Simulation summary

Compound	Space group	System	Theory	Result	experimental value
Ag3Pt	#221	(001)-plane biaxial strain: +0.75%	GGA-PBEsol	computed band gap 0.0 eV	-
VReIrPt	#25	-	GGA-PBE	longest distance from Pt to its first shell of neighbours 2.789 Å	-
rhombohedral In2O3	-	-	HSEsol	computed band gap 2.6 eV	optical gap 3.7 eV (corundum (α))
Ga3AlB2N6	Amm2	-	rev-vdW-DF2	lattice constant a 6.619 Å; lattice constant b 2.901 Å; lattice constant c 15.76 Å; density 3.751 g/cm³; mean distance to the nearest neighbour 1.638 Å; shortest distance from Al to its first shell of neighbours 1.771 Å	-